HSE06 hybrid DFT gives a (100)-oriented surface of BaZn2AlGe (barium zinc aluminum germanide) [I4mm] (8.9 Å thick film) an E_vac − E_F of 3.37 eV.
r2SCAN+D4 predicts that the (100) intermetallic Mg2Au3Ag3 surface [Immm] (9.6 Å thick film) has a surface energy of 1.02 J m⁻².
EV93 gives Ti substituting for Ir in NbIr3 [Pm-3m] (1 in 24) a DOS near E_F (about ±0.4 eV) of 0.473 states/eV per atom.
DFT (PBEsol) predicts that Fe9Se4S4 [I4/mmm] (remark: doubtful) has an enthalpy of formation of -0.35 eV/atom.
DD-RSH-CAM gives a neutral missing H atom (VH) (site 1 of 2) in Rb2H2SeO2Cl4 [Cmc21] (44-atom supercell) a theoretical largest spacing between adjacent energy levels near the Fermi level of 5.181 eV, a theoretical electronic gap between occupied and empty levels of 5.181 eV, a net spin magnetisation per cell of 1 μB and a maximum local spin moment of 0.392 μB.
r2SCAN+D3(BJ) gives Si replacing Sb (SiSb) in Au2Sb (gold antimonide) [P63/mmc] (1 out of 8) a DOS near E_F (about ±0.4 eV) of 0.352 states/eV per atom.
DFT-LDA gives the (11-20) intermetallic SrAuBi surface [P63mc] (12.1 Å thick film) (remark: doubtful: it includes the strain energy of another functional's geometry) a surface energy of 0.87 J m⁻².
r2SCAN meta-GGA gives Pt replacing Fe (PtFe) (12-fold site) in epsilon-Fe5Al8 (1 out of 10) a length of lattice vector a of 8.829 Å, a mean distance between the dopant and its 12 nearest neighbours of 2.676 Å and a volume change per atom of 1.827 %.